Computed values

Crystal	System	Theory	Remark	Quadrupole interaction constant C_Q of the ⁷¹Ga nucleus [MHz]	Asymmetry parameter of the nuclear quadrupole interaction
amorphous InGaZnO4 (cooled at 270 K/ps)	Ga atom (bonded to 4 O; 3.42 Å from the defect) at an O vacancy holding one H (charge +1; as H on metal; the missing O was bonded to 1 In and 3 Zn; nearest metals Zn at 1.9 Å, Zn at 1.9 Å, Zn at 2.3 Å, In at 2.4 Å and Ga at 3.6 Å)	r2SCAN	such values missed their lab check; a learned potential made the glass; the sign means little, as η is near 1	12.0	1